DFT results

formula	symmetry	system	method	remark	result
zinc blende indium phosphide	F4̄3m	point defect Hᵢ, charge +1, atom: In with 1 H at 2.14 Å and 3 P at 2.50 Å, 2.1 Å from the defect	r2SCAN meta-GGA	-	ground-state Bader charge of In 0.80 e; shift in the QTAIM atomic charge of In from its value in the defect-free crystal -0.02 e
excess In atom dissolved in methylated organosilicate (SiCOH), one –CH3 per Si	-	charge state +1, averaged over the lowest-energy site in each cell	r2SCAN meta-GGA	the glass is a bond-switching model	net Bader charge of In 0.87 e; total magnetic moment 0 Bohr magnetons
IGZO (InGaZnO₄)	P2/m	point defect Znᵢ, Ga and Zn ordered in rows, charge +2, on the In site with 6 O at 2.17 to 2.23 Å, atom: In with 4 O at 2.05 to 2.12 Å, 3 Zn at 2.47 to 2.95 Å and 1 Ga at 2.95 Å, part of the defect	r2SCAN meta-GGA	metastable, as the same atoms form a lower defect	ground-state Bader charge of In 1.78 e
an extra In atom in amorphous Al3O3N	-	charge +1, mean over cells	r2SCAN meta-GGA	a learned potential made the glass	In Bader charge, transition-state configuration of migration 0.66 e; M_tot (migration transition state) 0 Bohr magnetons; NN distance of In (migration transition state, TS) 2.13 Å; strain energy of the glass at the transition state of migration 4.80 eV
bixbyite In2O3	Ia-3	Ga on In's site next to interstitial O, charge +2, on the In site with 6 O at 2.13 to 2.23 Å	r2SCAN meta-GGA	-	q_Bader(In) averaged over 2 atoms 3.4 Å from the defect center 1.93 e; q_Bader(In) averaged over 2 atoms 3.5 Å from the defect center 1.94 e; q_Bader(In) averaged over 3 atoms 3.7 Å from the defect center 1.94 e; Bader atomic charge at a single In site (distance to defect centre: 3.8 Å) 1.93 e; Bader atomic charge at a single O site (distance to defect centre: 4.0 Å) -1.28 e; q_Bader(O) averaged over 2 atoms 4.2 Å from the defect center -1.28 e
interstitial In atom in porous organosilicate glass (SiCOH) with two methyls per three Si atoms	-	net charge +1, mean of the cells	r2SCAN meta-GGA	the glass is a bond-switching model	In Bader charge, transition-state configuration of migration 0.89 e; M_tot (migration transition state) 0 Bohr magnetons; NN distance of In (migration transition state, TS) 2.53 Å; strain energy of the glass at the transition state of migration 0.49 eV
one In atom on free-standing monolayer 1H-MoS2 with two neighbouring S vacancies in the upper face	-	where it lands from below	r2SCAN+rVV10	-	net Bader charge of In 0.72 e; Hirshfeld moment on In 0.00 Bohr magnetons; total magnetic moment 1 Bohr magnetons; nearest-neighbour In–S distance 2.85 Å
single In atom on suspended single-layer 1T-ZrS₂ with one V_S in the top face	-	adsorption site on approach from below	r2SCAN+rVV10	-	net Bader charge of In 0.72 e; nearest-neighbour In–S distance 2.87 Å
titanium trialuminide (TiAl₃)	I4/mmm	vacancy-mediated In diffusion, occupying the Al lattice site, associated with a missing Al atom	r2SCAN meta-GGA	-	Q_Bader(In), lowest-energy state -1.12 e; μ(In) in the lowest-energy state 0.0 Bohr magnetons; relaxation volume in the lowest-energy state 4.6 Å3; closest In-Al contact in the lowest-energy structure 2.74 Å; closest In-Ti contact in the lowest-energy structure 2.87 Å
Ru	P63/mmc	In on Ru's site at the coherent twin boundary on (10-11)	r2SCAN meta-GGA	-	In Bader charge, tighter site in the fault plane 0.52 e; In nearest-neighbour distance at the tighter fault-plane site 2.629 Å; Q_Bader(In), far from the fault 0.58 e; distance between In and its closest neighboring atom, far from the fault 2.719 Å; relaxation volume Ω_rel in the bulk-like region distant from the fault 5.8 Å3
rutile tin dioxide	P4₂/mnm	In_Sn-V_O associate, charge +1, atom: In with 5 O at 2.05 to 2.13 Å, part of the defect	r2SCAN meta-GGA	-	ground-state Bader charge of In 1.94 e
gallium nitride (GaN)	P6₃mc	In replacing Ga at the I1 fault, (0001) plane,, net charge 0 e	r2SCAN meta-GGA	-	Q_Bader(In), site nearest the fault plane 1.58 e; dNN(In), site closest to fault plane 2.106 Å; Q_Bader(In), far from the fault 1.58 e; distance between In and its closest neighboring atom, far from the fault 2.106 Å; relaxation volume Ω_rel in the bulk-like region distant from the fault 7.5 Å3